Simulation summary

Formula & Case & Theory & Remark & Total electron-impact ionization cross section Q$_{ion}$(10 eV) [Å²] & Total electron-impact ionization cross section Q$_{ion}$(12 eV) [Å²] & Total electron-impact ionization cross section Q$_{ion}$(15 eV) [Å²] & Total electron-impact ionization cross section Q$_{ion}$(20 eV) [Å²] & Total electron-impact ionization cross section Q$_{ion}$(30 eV) [Å²] & Total electron-impact ionization cross section Q$_{ion}$(50 eV) [Å²] \\
\hline
gaseous RhHCl & name: chlorohydridorhodium & binary-encounter-Bethe (BEB) theory on Hartree-Fock orbitals with an ωB97M-V threshold & not checked against measurements; Hartree-Fock's electronic state may differ from DFT's & 0.0756 & 0.565 & 1.80 & 4.03 & 6.77 & 8.88 \\
gaseous SiMe(SH) & name: methyl(sulfanyl)silicon & binary-encounter-Bethe (BEB) theory on Hartree-Fock orbitals with an ωB97M-V threshold & not checked against measurements & 0.379 & 1.12 & 2.57 & 5.17 & 8.38 & 10.5 \\
gaseous WPhF5 & name: pentafluoro(phenyl)tungsten & binary-encounter-Bethe (BEB) theory on Hartree-Fock orbitals with an ωB97M-V threshold & not checked against measurements; Hartree-Fock's electronic state may differ from DFT's & 0.0441 & 0.612 & 1.61 & 4.11 & 9.98 & 16.0 \\
gaseous CCl2I2 & name: dichlorodiiodomethane & binary-encounter-Bethe (BEB) theory on Hartree-Fock orbitals with an ωB97M-V threshold & not checked against measurements & 0.135 & 1.24 & 3.95 & 8.26 & 13.6 & 17.3 \\
gaseous BBr3(NCMe) & name: (acetonitrile)tribromoboron & binary-encounter-Bethe (BEB) theory on Hartree-Fock orbitals with an ωB97M-V threshold & not checked against measurements & 0.162 & 1.60 & 4.61 & 9.19 & 15.1 & 19.5 \\
gaseous SiHClI2 & name: chlorodiiodosilane & binary-encounter-Bethe (BEB) theory on Hartree-Fock orbitals with an ωB97M-V threshold & not checked against measurements & 0.0644 & 1.09 & 3.71 & 7.94 & 12.9 & 16.0 \\
gaseous CoS & name: cobalt monosulfide & binary-encounter-Bethe (BEB) theory on Hartree-Fock orbitals with an ωB97M-V threshold & not checked against measurements; Hartree-Fock's electronic state may differ from DFT's & 0.250 & 0.830 & 2.02 & 3.54 & 5.38 & 6.63 \\
gaseous GaHMe2 & name: hydridodimethylgallium & binary-encounter-Bethe (BEB) theory on Hartree-Fock orbitals with an ωB97M-V threshold & not checked against measurements & 0.0139 & 0.423 & 1.23 & 3.54 & 6.57 & 9.02 \\